Simulation summary

According to MVS, the barium strontium scandium telluride BaSrSc₂Te₆ (Cm) (remark: doubtful) has a hole mass (harmonic mean over directions) of 0.572 m_e. According to GGA-PBEsol, the magnesium cadmium zinc telluride MgCdZn₂Te₄ (R3m) has a hole mass (harmonic mean over directions) of 0.240 m_e, a shear modulus (Hill average) of 16.63 GPa, a Young's modulus (Hill average) of 44.20 GPa, an elastic constant C11 of 66.44 GPa and an elastic constant C12 of 32.36 GPa.